Calculated properties

Within HSE06 ΔSCF on r2SCAN geometries, a Ge-for-Y substitution next to a N-for-O substitution (GeY–NO) in C-type Y2O3 (charge 0, on the Y site with 6 O at 2.25 to 2.33 Å, atom: Ge with 1 N at 1.83 Å and 3 O at 1.86 to 1.88 Å, part of the defect) (remark: such values missed their lab check) is found to have a Ge 2p core-level shift with respect to Ge_Y in the +1 charge state of -1.03 eV.
Within r2SCAN ΔSCF, a Ge-for-Si substitution next to a Hf-for-Si substitution (GeSi–HfSi) in β-Si3N4 (charge -2, atom: Ge with 3 N at 1.93 to 2.06 Å, part of the defect) (remark: such values missed their lab check) is found to have a Ge 2p core-level shift with respect to Ge_Si in the 0 charge state of -2.46 eV, an initial-state contribution to the Ge 2p core-level shift relative to substitutional Ge on the Si site in charge state 0 of -2.31 eV and a final-state screening term in ΔE_B(Ge 2p) relative to Ge_Si(q = 0) of -0.15 eV.
Sb at a substitutional site next to an interstitial F atom (Sb_Ge–F_i) in diamond-cubic Ge (space group No. 227) (at the measured lattice, charge 0, atom: Ge with 3 Ge at 2.43 to 2.46 Å, 1 Sb at 2.62 Å and 1 F at 2.92 Å, 2.6 Å from the defect) was studied in PBEsol ΔSCF on r2SCAN geometries (remark: such values missed their lab check; one k-point can split like atoms by about 0.3 eV), where its Ge 2p core-level binding energy shift from the defect-free crystal equals 0.08 eV.
An O-site vacancy next to an interstitial H atom (V_O–H_i) in alpha-quartz GeO2 (charge -1, atom: Ge with 3 O at 1.78 to 1.80 Å and 1 Ge at 2.51 Å, 1.5 Å from the defect) was studied in PBEsol ΔSCF on r2SCAN geometries (remark: such values missed their lab check), where its Ge 2p core-level binding energy shift from the defect-free crystal equals -1.24 eV.
Within HSE06 ΔSCF, a Ge atom (bonded to 1 F at 1.76 Å, 2 Si at 2.37 to 2.44 Å and 1 Ge at 2.47 Å; bonded to the added F; 1.5 Å into the Si0.25Ge0.75 from the interface) at a Ge dangling bond (backed by two Si and one Ge) with added F (charge 0; 0.6 Å into the Si0.25Ge0.75 from the interface) in a stack of SiO2 on unstrained Si0.25Ge0.75(001) (remark: atoms' shifts narrowly missed their lab check; one small model of the interface; the alloy is an ordered stand-in) is found to have a ΔBE (Ge 2p, same atom, with defect minus without) of 0.63 eV.
Within r2SCAN ΔSCF, an Al-for-Zr substitution next to a Ge-for-Zr substitution (AlZr–GeZr) in baddeleyite (ZrO2) (charge -3, atom: Ge with 3 O at 1.97 to 2.02 Å, part of the defect) (remark: such values missed their lab check) is found to have a Ge 2p core-level shift with respect to Ge_Zr in the 0 charge state of -2.16 eV, an initial-state contribution to the Ge 2p core-level shift relative to substitutional Ge on the Zr site in charge state 0 of -2.21 eV and a final-state screening term in ΔE_B(Ge 2p) relative to Ge_Zr(q = 0) of 0.05 eV.
Within PBEsol ΔSCF on HSE06 geometries, a Ge atom (bonded to 3 Si at 2.34 to 2.38 Å and 1 Ge at 2.42 Å; 2.4 Å from the defect's centre; 4.8 Å into the Si0.75Ge0.25 from the interface) at a Si vacancy (charge -1; spin moment 1 μB; 3.4 Å into the Si0.75Ge0.25 from the interface) in a stack of SiO2 on Si0.75Ge0.25(001) strained to Si (remark: atoms' shifts narrowly missed their lab check; one small model of the interface; the alloy is an ordered stand-in; the mean of any spin-split line; atoms move off their sites; a bond of the stack has broken; the defect has rebonded away from its first site) is found to have a Ge 2p XPS chemical shift relative to the average binding energy inside defect-free Si0.75Ge0.25 of -0.43 eV.
Within HSE06 ΔSCF, a Ge atom (bonded to 2 Si at 2.42 to 2.47 Å and 1 Ge at 2.45 Å; 2.1 Å from the defect's centre; 6.4 Å into the Si0.5Ge0.5 from the interface) at a Ge vacancy (charge -1; spin moment 1 μB; 7.8 Å into the Si0.5Ge0.5 from the interface) in a stack of pseudomorphic Si0.5Ge0.5/Si(001) (remark: atoms' shifts narrowly missed their lab check; one small model of the interface; the mean of any spin-split line) is found to have a ΔBE (Ge 2p, same atom, with defect minus without) of -0.80 eV.
A Ge atom (bonded to 2 Si at 2.45 to 2.46 Å and 1 Ge at 2.53 Å; 0.0 Å from the defect's centre; 0.7 Å into the Si0.5Ge0.5 from the interface) at a Ge dangling bond (backed by two Si and one Ge) (charge -1; 0.7 Å into the Si0.5Ge0.5 from the interface) in a stack of SiO2 on unstrained Si0.5Ge0.5(001) was studied in HSE06 ΔSCF (remark: atoms' shifts narrowly missed their lab check; one small model of the interface; the alloy is an ordered stand-in), where its Ge 2p XPS chemical shift relative to the average binding energy inside defect-free Si0.5Ge0.5 equals -1.19 eV.
Within PBEsol ΔSCF on r2SCAN geometries, Al at a substitutional site next to Ge at a substitutional site (AlC–GeC) in cubic diamond (C) (charge +1, atom: Ge with 3 C at 1.82 Å and 1 Al at 2.25 Å, part of the defect) (remark: such values missed their lab check; one k-point can split like atoms by about 0.3 eV) is found to have a Ge 2p core-level shift with respect to Ge_C in the 0 charge state of 1.11 eV.
A Ge atom (bonded to 3 Ge at 2.50 to 2.54 Å; 0.0 Å from the defect's centre; 0.2 Å into the Ge from the interface) at a Ge dangling bond (backed by three Ge) (charge -1; 0.2 Å into the Ge from the interface) in a stack of HfO2 on Ge(001) was studied in HSE06 ΔSCF (remark: atoms' shifts narrowly missed their lab check; one small model of the interface; includes a wider rearrangement of the stack), where its ΔBE (Ge 2p, same atom, with defect minus without) equals -0.84 eV.